{"formula": "O vacancy whose neighbors include 2 N in place of 2 O, near the interface of a-La2O3 on a-SiO2", "case": "0.5 angstroms inside the La2O3 (amorphous) from interface 1", "xc": "HISS", "remark": "one site in one model; involves a charge at which the stack's own anions bond to each other; the same calculation in HSE06 missed its lab check", "transition level above valence band of amorphous La2O3 (+3/+2) [eV]": 0.43, "transition level above valence band of amorphous La2O3 (+2/0) [eV]": 1.78}